We ran rSCAN on wurtzite BAs in P63mc and found that its average electron effective mass is 0.31 m0.